Simulation summary

Q: What does r²SCAN give for BaLaPt2Sb2 [P-3m1]?
A: The electrical resistivity at 300 K is 31.6 micro-ohm cm.

Task: estimate the PBEsol result for TaHfCAs [P-3m1].
Answer: electrical resistivity at 300 K 15.2 micro-ohm cm

Q: What does PBEsol give for 1T-nickel ditelluride?
A: The electrical resistivity at 300 K is 18.4 micro-ohm cm.

Q: What does r²SCAN give for Al3Ir4Mg [I4/mmm]?
A: The electrical resistivity at 300 K is 1.6 micro-ohm cm.

Task: estimate the r²SCAN result for Ru2CaP2 [I4/mmm].
Answer: electrical resistivity at 300 K 19.7 micro-ohm cm

Q: What does PBEsol give for Ag7Mg [P-6m2]?
A: The electrical resistivity at 300 K is 3.0 micro-ohm cm.

Task: estimate the r²SCAN result for Ag2SrNaAs2 [P-3m1].
Answer: electrical resistivity at 300 K 24.3 micro-ohm cm

Q: What does r²SCAN give for Be3AuSc3Si2 [P-62m]?
A: The electrical resistivity at 300 K is 17.1 micro-ohm cm.

Q: What does PBEsol give for Ni2YSiP [I4mm]?
A: The electrical resistivity at 300 K is 12.7 micro-ohm cm.

Q: What does PBEsol give for RuYPO [P4/nmm]?
A: The electrical resistivity at 300 K is 50.9 micro-ohm cm.

Task: estimate the r²SCAN result for Hg4YCs [P6/mmm].
Answer: electrical resistivity at 300 K 93.3 micro-ohm cm

Q: What does PBEsol give for Sc3SnC [Pm-3m]?
A: The electrical resistivity at 300 K is 23.1 micro-ohm cm.

Q: What does r²SCAN give for AlZn2Lu [Fm-3m]?
A: The electrical resistivity at 300 K is 18.0 micro-ohm cm.

Q: What does r²SCAN give for RhNiCa2H6 [Fm-3m]?
A: The electrical resistivity at 300 K is 3.2 micro-ohm cm.

Q: What does r²SCAN give for Th2AsS [R-3m]?
A: The electrical resistivity at 300 K is 20.5 micro-ohm cm.

Q: What does PBEsol give for Ga2Sr2I [R-3m]?
A: The electrical resistivity at 300 K is 78.0 micro-ohm cm.